{"compound": "rock-salt magnesium oxide", "system": "Hf_{Mg} center, in its lowest form at each charge", "method": "r²SCAN", "remark": "not checked against measurements", "triply degenerate eigenvalue of the elastic dipole tensor (q = +2, EF = Ev, > 0 for dilatation of the crystal) [eV]": 10.3}
{"compound": "zinc-blende SiGe", "space_group": "F-43m", "system": "vanadium (V, which isn't a vacancy) on Si's site, an ordered alloy, in its lowest form at each charge", "method": "r²SCAN", "remark": "not checked against measurements", "triply degenerate eigenvalue of the elastic dipole tensor (q = -1, EF = Ev, > 0 for dilatation of the crystal) [eV]": 3.3}